Computed values

According to r2SCAN-D4/SMD//B3LYP-D4 with no outer waters, [Ge(C3H2O4)(OH)4]²⁻(aq) + C3H4O4(aq) ⇌ [Ge(C3H2O4)2(OH)2]²⁻(aq) + 2 H2O (ligand, in any protonation state: malonate) (remark: not checked against measurements, and ωB97M-V/SMD's mean absolute error on binding constants is 9.3 log units) has a log10(K_eq) at T = 25 °C of 9.7.

At the r2SCAN-D4/SMD//B3LYP-D4 with no outer waters level, the conversion of [TiO(OH)4]²⁻ and C6H6O3 to [TiO(C6H5O3)(OH)3]²⁻ and H2O in the aqueous phase (ligand, in any protonation state: maltolate) (remark: not checked against measurements, and ωB97M-V/SMD's mean absolute error on binding constants is 9.3 log units) shows a log10(K_eq) at T = 25 °C of 6.4.

At the LC-ωPBE-D3(BJ)/SMD//B3LYP-D4 with no outer waters level, the aqueous equilibrium [AsO2(C2H3O2)(OH)]⁻ + C2H4O2 ⇌ [AsO(C2H3O2)2(OH)2]⁻ (ligand, in any protonation state: acetate) (remark: not checked against measurements, and ωB97M-V/SMD's mean absolute error on binding constants is 9.3 log units) shows a log10(K_eq) at T = 25 °C of -4.1.

According to ωB97M-V/SMD//B3LYP-D4 with 12 explicit outer waters, the reaction [Pt(OH)4(H2O)2] + C2H3N3 ⇌ [Pt(C2H3N3)(OH)4(H2O)] + H2O in aqueous solution (ligand, in any protonation state: 1,2,4-triazole) (remark: not checked against measurements, and ωB97M-V/SMD's mean absolute error on binding constants is 2.5 log units) has a log10(K_eq) at T = 25 °C of 9.1 and a standard reaction Gibbs energy at 25 °C of -51.9 kJ mol⁻¹.

According to DLPNO-CCSD(T)/CBS//B3LYP-D4 plus ωB97M-V/SMD solvation with no outer waters, the aqueous equilibrium [Zr(OH)4(H2O)2] + C6H5NO2 ⇌ [Zr(C6H4NO2)(OH)3(H2O)] + 2 H2O (ligand, in any protonation state: picolinate) (remark: not checked against measurements, and ωB97M-V/SMD's mean absolute error on binding constants is 9.3 log units) has a log10(K_eq) at T = 25 °C of 10.6.

According to PBE0-D3(BJ)/SMD//B3LYP-D4 with 12 explicit outer waters, the aqueous reaction [TaO(C6H4O2)(OH)2(H2O)]⁻ + C6H6O2 → [Ta(C6H4O2)2(OH)2]⁻ + 2 H2O (ligand, in any protonation state: catecholate) (remark: not checked against measurements, and ωB97M-V/SMD's mean absolute error on binding constants is 2.5 log units) has a log10(K_eq) at T = 25 °C of 8.0.